- rubidium gold arsenide Rb2AuAs (Cmcm): r2SCAN r2SCAN electronic dielectric constant 6.15
- strontium indium germanide Sr4InGe3 (Imm2): r2SCAN line resistivity at 8 nm linewidth and 300 K (square cross-section, r2SCAN) 32.1 μΩ cm